Simulation summary

Formula, System, Method, Remark, ΔH(298 K) of reaction [eV]
reaction Mo((CH3)3CN)2Cl2(g) + 5 HCOOH(g) → Mo(s) + 2 CH3CN(g) + 9 HCHO(g) + 2 HCl(g) + H2O(g), -, ωB97M(2) with measured sublimation enthalpies, the same calculation in ωB97M-V missed its lab check, 10.69
the reaction Ru(cymene)(tmm)(g) + 2 (CH3)3CNH2(g) → Ru(s) + 10 C2H4(g) + 2 HCN(g), "cymene: p-cymene, tmm: trimethylenemethane", ωB97M-V with measured sublimation enthalpies, this method missed its lab check, 8.87
Rh(CH2CHCH2)(CO)2(g) + 1/4 O2(g) = Rh(s) + 5/6 CH3CHCH2(g) + 5/2 CO(g), -, ωB97M-V with measured sublimation enthalpies, this method missed its lab check, -1.04
the reaction IrH(PF3)4(g) + 1/8 (CH3)3CNH2(g) → Ir(s) + 4 PF3(g) + 1/2 CH4(g) + 1/8 NH3(g), -, ωB97M-V with measured sublimation enthalpies, this method missed its lab check, 2.07